{"formula": "rock-salt PbTe", "sg": "Fm-3m", "xc": "r2SCAN", "a-axis length [Å]": 6.535, "ρ [g/cm³]": 7.967, "mean distance to the closest neighbouring atom [Å]": 3.268, "mean interatomic distance between lead and its 6 nearest neighbouring atoms [Å]": 3.268, "lab value": "a = 6.46 Å (cubic, 298 K), density = 8.2 g/cm³ (altaite)"}
{"formula": "KAuC2", "sg": "P4/mmm, tetragonal", "case": "cadmium substitutional on gold, sublattice concentration 1/8", "xc": "r2SCAN", "a-axis length [Å]": 4.227, "c [Å]": 5.202, "mean dopant-site bond length (CN = 2) [Å]": 2.009, "relative change in mean atomic volume [%]": -0.993}
{"formula": "TaVB4", "sg": "P6/mmm, hexagonal", "xc": "r2SCAN", "a-axis length [Å]": 3.047, "c [Å]": 6.306, "ρ [g/cm³]": 9.011, "mean distance to the closest neighbouring atom [Å]": 1.960, "min. internuclear distance [Å]": 1.759}
{"formula": "Nb3In", "sg": "Pm-3n, cubic", "case": "hafnium substitutional on indium, sublattice concentration 1/8", "xc": "r2SCAN", "a-axis length [Å]": 5.310, "mean dopant-site bond length (CN = 12) [Å]": 2.969, "relative change in mean atomic volume [%]": 0.190}
{"formula": "NbMoSeTe3", "sg": "P3m1", "case": "Sb substituting for Nb, 1 in 4", "xc": "r²SCAN+rVV10", "a-axis length [Å]": 3.608, "c [Å]": 13.86, "mean dopant-site bond length (CN = 6) [Å]": 2.872, "relative change in mean atomic volume [%]": 2.626}
{"formula": "Nb3Au", "sg": "P4/mmm, tetragonal", "xc": "r2SCAN", "a-axis length [Å]": 3.378, "c [Å]": 6.253, "ρ [g/cm³]": 11.07, "mean distance to the closest neighbouring atom [Å]": 2.834, "min. internuclear distance [Å]": 2.812}
{"formula": "3R-CaGe2", "xc": "r2SCAN", "a-axis length [Å]": 3.974, "c [Å]": 15.74, "ρ [g/cm³]": 4.290, "mean distance to the closest neighbouring atom [Å]": 2.726, "min. internuclear distance [Å]": 2.543}
{"formula": "Sc6Sb5Se", "sg": "C2/m, monoclinic", "xc": "r2SCAN", "a-axis length [Å]": 7.128, "lattice parameter b [Å]": 12.33, "c [Å]": 7.125, "ρ [g/cm³]": 5.386, "mean distance to the closest neighbouring atom [Å]": 2.881, "β angle of the conventional unit cell [degrees]": 109.5}
{"formula": "Zn2Sn2PAs3", "sg": "C2, monoclinic", "case": "silver substitutional on zinc, sublattice concentration 1/12", "xc": "r2SCAN", "a-axis length [Å]": 13.02, "lattice parameter b [Å]": 5.821, "c [Å]": 5.816, "mean dopant-site bond length (CN = 4) [Å]": 2.521, "relative change in mean atomic volume [%]": 0.419}
{"formula": "MgRu2Al3", "sg": "P4/mmm, tetragonal", "case": "copper substitutional on magnesium, sublattice concentration 1/9", "xc": "r2SCAN", "a-axis length [Å]": 3.069, "c [Å]": 9.259, "mean dopant-site bond length (CN = 14) [Å]": 2.922, "relative change in mean atomic volume [%]": -1.317}
{"formula": "In3Ga3AsSb5", "sg": "Cm, monoclinic", "xc": "r2SCAN", "a-axis length [Å]": 14.77, "lattice parameter b [Å]": 4.439, "c [Å]": 12.54}
{"formula": "Ba3HfSn2O9", "sg": "P-3m1, trigonal", "xc": "r2SCAN", "a-axis length [Å]": 5.862, "c [Å]": 7.181}
{"formula": "chalcopyrite CuInTe2", "case": "bismuth substitutional on tellurium, 12.5% Bi doping", "xc": "r2SCAN", "a-axis length [Å]": 6.227, "c [Å]": 12.60, "mean dopant-site bond length (CN = 4) [Å]": 2.747, "relative change in mean atomic volume [%]": 0.699}
{"formula": "Fe3Co3PdNi9", "sg": "Pm, monoclinic", "case": "platinum substitutional on cobalt (next to 1 Co, 2 Fe, 7 Ni and 2 Pd), sublattice concentration 1/6", "xc": "r2SCAN", "a-axis length [Å]": 7.088, "lattice parameter b [Å]": 3.569, "c [Å]": 7.143, "mean dopant-site bond length (CN = 12) [Å]": 2.586, "relative change in mean atomic volume [%]": 1.509}
{"formula": "Ca2AgIn8", "sg": "P4/mmm, tetragonal", "case": "germanium substitutional on indium (site 2 of 3), sublattice concentration 1/32", "xc": "r2SCAN", "a-axis length [Å]": 4.781, "c [Å]": 12.12, "mean dopant-site bond length (CN = 12) [Å]": 3.279, "relative change in mean atomic volume [%]": -0.537}
{"formula": "pyrite-type GeN2", "case": "tungsten substitutional on germanium, sublattice concentration 1/8", "xc": "r2SCAN", "a-axis length [Å]": 4.729, "mean dopant-site bond length (CN = 6) [Å]": 2.076, "relative change in mean atomic volume [%]": 3.290}
{"formula": "PbSnO3", "sg": "R-3c, rhombohedral", "case": "aluminum substitutional on tin, sublattice concentration 1/6", "xc": "r2SCAN", "a-axis length [Å]": 5.717, "c [Å]": 13.87, "mean dopant-site bond length (CN = 6) [Å]": 1.954, "relative change in mean atomic volume [%]": -3.073}
{"formula": "L12 TaRh3", "sg": "Pm-3m, cubic", "case": "palladium substitutional on tantalum, sublattice concentration 1/8", "xc": "r2SCAN", "a-axis length [Å]": 3.861, "mean dopant-site bond length (CN = 12) [Å]": 2.743, "relative change in mean atomic volume [%]": -0.185}
{"formula": "VPd", "sg": "Pnma, orthorhombic", "xc": "r2SCAN", "a-axis length [Å]": 9.263, "lattice parameter b [Å]": 4.367, "c [Å]": 5.514, "ρ [g/cm³]": 9.372, "mean distance to the closest neighbouring atom [Å]": 2.612, "min. internuclear distance [Å]": 2.572}
{"formula": "CsLiCd3O4", "sg": "Cm, monoclinic", "xc": "r2SCAN", "a-axis length [Å]": 12.16, "lattice parameter b [Å]": 3.786, "c [Å]": 8.547}
{"formula": "orthorhombic ZnSiN2", "case": "rhodium substitutional on zinc, sublattice concentration 1/8", "xc": "r2SCAN", "a-axis length [Å]": 5.251, "lattice parameter b [Å]": 6.288, "c [Å]": 5.043, "mean dopant-site bond length (CN = 4) [Å]": 2.158, "relative change in mean atomic volume [%]": 1.278}
{"formula": "ThIrSi3", "sg": "I4mm, tetragonal", "case": "gallium substitutional on silicon (5-fold site), with 6.67% gallium and -2% equibiaxial strain parallel to (001) in the ordered crystal's frame", "xc": "PBEsol", "a-axis length [Å]": 4.152, "c [Å]": 9.890, "mean dopant-site bond length (CN = 5) [Å]": 2.555, "relative change in mean atomic volume [%]": 0.516}
{"formula": "TlBr", "sg": "P63/mmc, hexagonal", "xc": "HSE06", "a-axis length [Å]": 4.632, "c [Å]": 8.272, "ρ [g/cm³]": 6.144, "mean distance to the closest neighbouring atom [Å]": 3.380, "min. internuclear distance [Å]": 3.380, "lab value": "TlBr (Pm-3m): density = 7.56 g/cm³ (300 K)"}
{"formula": "Mo2C", "sg": "P-31m, trigonal", "case": "silver substitutional on molybdenum, sublattice concentration 1/18", "xc": "r2SCAN", "a-axis length [Å]": 5.220, "c [Å]": 4.786, "mean dopant-site bond length (CN = 3) [Å]": 2.264, "relative change in mean atomic volume [%]": 0.910}